DFT results

Crystal & Symmetry & System & Theory & Remark & Result & measured \\
\hline
LaH₂I & No. 166 & two-dimensional structure, 1 layer & MGGAC & - & theoretical lowest direct bandgap 3.349 eV & - \\
Fe-Co compound FeCo₄ & No. 87 & (110) surface plane, 4.4 Å film & DFT-PBEsol & - & work function 4.39 eV & - \\
Rb2KTcO4 & I-4 & - & DFT-HSE06 & - & theoretical energy band gap 2.27 eV & - \\
Mg₂Zn₄GeO₈ & No. 139 & - & MACE-MPA-0 (machine-learned potential) & - & B0 142 GPa & - \\
Sc₃Hf₂ZrN₆ (scandium hafnium zirconium nitride) & No. 12 & neutral point defect V_N (site 2 of 2), 36-atom cell, from the pure elements & DFT-r2SCAN & - & ΔEf 4.19 eV & - \\
MgPbF₆ (magnesium lead fluoride) & No. 148 & - & DD-RSH-CAM & - & theoretical E_gap (HOMO-LUMO) 9.314 eV & - \\
Ti-Sn compound Ti₃Sn & No. 221 & - & DFT-r2SCAN & - & electronic DOS in a window of about ±0.4 eV centered on the Fermi energy 1.349 states/eV per atom & - \\
Cu₂ZnGeS₂Te₂ & No. 1 & - & DFT-PBEsol & - & volume per atom 22.1 A^3/atom & - \\
Pd-Ni compound PdNi₅ & No. 164 & (101̄0) surface plane, 4.4 Å film & DFT-PBEsol & - & work function 4.95 eV & - \\
Yb-Au-In compound YbAuIn & No. 189 & - & DFT-HSE06 & - & theoretical energy band gap 0.00 eV & - \\
Ba3Hf2VO9 & P-3m1 & neutral Hf interstitial, 30-atom cell & DFT-r2SCAN & - & DOS spin polarization near EF 61.63 %; total spin moment ms of the cell 4.013 μB; largest on-site spin moment 1.671 μB & - \\
aluminium selenide & No. 156 & two-dimensional structure, 2 layers & HLE17 & doubtful & theoretical energy band gap 0.33 eV & bulk Al2Se3 (α): band gap 3.1 eV \\